Simulation summary

At the r2SCAN+rVV10 level, SnSe [R3m] shows an electron density of states mass of 0.79 m_e, an effective density of conduction states at 300 K of 1.8e+19 per cm³, a distance to the next conduction band of 0.94 eV, a hole mass of 0.12 m_e, a hole density of states mass of 0.79 m_e and an effective density of valence states at 300 K of 1.8e+19 per cm³. Experiment gives SnSe (orthorhombic, distorted NaCl, Pnma) a hole mass of 0.15 m_e.
At the r2SCAN+rVV10 level, NaAgPb$_{2}$Br$_{6}$ [R3] shows an electron density of states mass of 4.6 m_e, an effective density of conduction states at 300 K of 2.4e+20 per cm³, a distance to the next conduction band of 0.05 eV, a hole mass of 9.1 m_e, a hole density of states mass of 14 m_e and an effective density of valence states at 300 K of 1.3e+21 per cm³.
According to DFT-r2SCAN, SrLaCuSbO$_{6}$ [Pc] has an electron density of states mass of 17 m_e, an effective density of conduction states at 300 K of 1.7e+21 per cm³, a distance to the next conduction band of its spin of 0.00 eV, a hole mass of 2.1 m_e, a hole density of states mass of 2.1 m_e and an effective density of valence states at 300 K of 7.8e+19 per cm³.
At the DFT-r2SCAN level, Cs$_{3}$NdSb$_{2}$O$_{6}$ [P$\bar{3}$m1] shows an electron density of states mass of 5.0 m_e, an effective density of conduction states at 300 K of 2.8e+20 per cm³, a distance to the next conduction band of 0.00 eV, a hole mass of 1.3 m_e, a hole density of states mass of 1.3 m_e and an effective density of valence states at 300 K of 3.6e+19 per cm³.
According to r2SCAN+rVV10, CeCs2Li2Se4 [C2/m, monoclinic] has an electron density of states mass of 29 m_e, an effective density of conduction states at 300 K of 3.9e+21 per cm³, a distance to the next conduction band of 0.00 eV, a hole mass of 1.3 m_e, a hole density of states mass of 1.3 m_e and an effective density of valence states at 300 K of 3.9e+19 per cm³.
According to r2SCAN+U, Li4MoO6Ti [C2, monoclinic] has an electron density of states mass of 2.6 m_e, an effective density of conduction states at 300 K of 1.1e+20 per cm³, a distance to the next conduction band of its spin of 0.67 eV, a hole mass of 9.8 m_e, a hole density of states mass of 12 m_e and an effective density of valence states at 300 K of 1e+21 per cm³.
At the r2SCAN+rVV10 level, MgHgUI$_{6}$ [P312] shows an electron density of states mass of 7.9 m_e, an effective density of conduction states at 300 K of 5.6e+20 per cm³, a distance to the next conduction band of its spin of 0.01 eV, a distance to the conduction bottom of the other spin of 1.00 eV, a hole mass of 0.73 m_e and a hole density of states mass of 0.48 m_e.
According to r2SCAN+U+rVV10, NaTlWCl6 [P-31c] has an electron density of states mass of 5.4 m_e, an effective density of conduction states at 300 K of 3.2e+20 per cm³, a distance to the next conduction band of its spin of 0.94 eV, a hole mass of 4.3 m_e, a hole density of states mass of 4.4 m_e and an effective density of valence states at 300 K of 2.3e+20 per cm³.
At the r2SCAN+rVV10 level, C$_{7}$H$_{8}$N$_{2}$OS$_{2}$ [P$\bar{1}$] shows an electron density of states mass of 1.9 m_e, an effective density of conduction states at 300 K of 6.5e+19 per cm³, a distance to the next conduction band of 0.24 eV, a hole mass of 4.0 m_e, a hole density of states mass of 5.7 m_e and an effective density of valence states at 300 K of 3.4e+20 per cm³.
At the r2SCAN+rVV10 level, trigonal Se [P3121] shows an electron density of states mass of 0.38 m_e, an effective density of conduction states at 300 K of 5.8e+18 per cm³, a distance to the next conduction band of 1.69 eV, a hole mass of 0.41 m_e, a hole density of states mass of 3.2 m_e and an effective density of valence states at 300 K of 1.5e+20 per cm³. Measurements on it find a hole mass of 1.4 m_e (trigonal, density-of-states).
At the DFT-r2SCAN level, WO$_{3}$ [P2$_{1}$/c] shows an electron density of states mass of 1.7 m_e, an effective density of conduction states at 300 K of 5.6e+19 per cm³, a distance to the next conduction band of 0.00 eV, a hole mass of 3.0 m_e, a hole density of states mass of 6.0 m_e and an effective density of valence states at 300 K of 3.7e+20 per cm³.
According to r2SCAN+rVV10, C$_{6}$H$_{8}$B$_{2}$O$_{4}$ [P$\bar{1}$] has an electron density of states mass of 1.4 m_e, an effective density of conduction states at 300 K of 4e+19 per cm³, a distance to the next conduction band of 1.68 eV, a hole mass of 1.7 m_e, a hole density of states mass of 3.2 m_e and an effective density of valence states at 300 K of 1.4e+20 per cm³.
At the r2SCAN+U level, MgCoGe$_{2}$O$_{6}$ [P$\bar{1}$] shows an electron density of states mass of 0.37 m_e, an effective density of conduction states at 300 K of 5.6e+18 per cm³, a distance to the next conduction band of its spin of 1.02 eV, a hole mass of 33 m_e, a hole density of states mass of 16 m_e and an effective density of valence states at 300 K of 1.6e+21 per cm³.
At the r2SCAN+rVV10 level, K$_{3}$ErTm$_{2}$Se$_{6}$ [C2/m] shows an electron density of states mass of 1.3 m_e, an effective density of conduction states at 300 K of 3.9e+19 per cm³, a distance to the next conduction band of 0.36 eV, a hole mass of 0.69 m_e, a hole density of states mass of 1.3 m_e and an effective density of valence states at 300 K of 3.9e+19 per cm³.
According to DFT-r2SCAN, K$_{3}$TmSc$_{2}$O$_{6}$ [C2/m] has an electron density of states mass of 1.6 m_e, an effective density of conduction states at 300 K of 4.9e+19 per cm³, a distance to the next conduction band of 0.65 eV, a hole mass of 1.8 m_e, a hole density of states mass of 3.6 m_e and an effective density of valence states at 300 K of 1.7e+20 per cm³.
According to r2SCAN+rVV10, Cs$_{6}$CaCl$_{8}$ [R$\bar{3}$] has an electron density of states mass of 0.50 m_e, an effective density of conduction states at 300 K of 9e+18 per cm³, a distance to the next conduction band of 0.88 eV, a hole mass of 9.5 m_e, a hole density of states mass of 12 m_e and an effective density of valence states at 300 K of 1e+21 per cm³.
At the r2SCAN+U level, Cs3WF6 [P4/mnc] shows an electron density of states mass of 0.29 m_e, an effective density of conduction states at 300 K of 3.9e+18 per cm³, a distance to the next conduction band of its spin of 1.09 eV, a distance to the conduction bottom of the other spin of 0.23 eV, a hole mass of 41 m_e and a hole density of states mass of 25 m_e.
According to r2SCAN+rVV10, Ba$_{5}$CrN$_{5}$ [C2/m] has an electron density of states mass of 2.1 m_e, an effective density of conduction states at 300 K of 7.4e+19 per cm³, a distance to the next conduction band of 0.37 eV, a hole mass of 1.5 m_e, a hole density of states mass of 3.7 m_e and an effective density of valence states at 300 K of 1.8e+20 per cm³.
At the r2SCAN+rVV10 level, Cs$_{2}$AgAlSb$_{2}$ [Ibam] shows an electron density of states mass of 0.51 m_e, an effective density of conduction states at 300 K of 9.2e+18 per cm³, a distance to the next conduction band of 0.97 eV, a hole mass of 0.50 m_e, a hole density of states mass of 0.71 m_e and an effective density of valence states at 300 K of 1.5e+19 per cm³.
At the DFT-r2SCAN level, AgCrSe$_{2}$ [R$\bar{3}$m] shows an electron density of states mass of 2.4 m_e, an effective density of conduction states at 300 K of 9.1e+19 per cm³, a distance to the next conduction band of its spin of 0.70 eV, a hole mass of 0.92 m_e, a hole density of states mass of 1.3 m_e and an effective density of valence states at 300 K of 3.9e+19 per cm³.
According to r2SCAN+rVV10, BaPb2Br6 [P-31m] has an electron density of states mass of 0.60 m_e, an effective density of conduction states at 300 K of 1.2e+19 per cm³, a distance to the next conduction band of 0.54 eV, a hole mass of 1.8 m_e, a hole density of states mass of 1.8 m_e and an effective density of valence states at 300 K of 6.2e+19 per cm³.
At the r2SCAN+rVV10 level, K$_{7}$O$_{2}$IBr$_{2}$ [I4/mmm] shows an electron density of states mass of 0.44 m_e, an effective density of conduction states at 300 K of 7.3e+18 per cm³, a distance to the next conduction band of 0.94 eV, a hole mass of 2.0 m_e, a hole density of states mass of 5.3 m_e and an effective density of valence states at 300 K of 3e+20 per cm³.
At the r2SCAN+rVV10 level, C$_{6}$H$_{14}$Cl$_{2}$N$_{2}$O$_{2}$Zn [P$\bar{1}$] shows an electron density of states mass of 8.8 m_e, an effective density of conduction states at 300 K of 6.6e+20 per cm³, a distance to the next conduction band of 0.01 eV, a hole mass of 19 m_e, a hole density of states mass of 15 m_e and an effective density of valence states at 300 K of 1.5e+21 per cm³.
At the DFT-r2SCAN level, BaReH9 [P63/mmc] shows an electron density of states mass of 1.6 m_e, an effective density of conduction states at 300 K of 5e+19 per cm³, a distance to the next conduction band of 0.86 eV, a hole mass of 1.2 m_e, a hole density of states mass of 1.9 m_e and an effective density of valence states at 300 K of 6.7e+19 per cm³.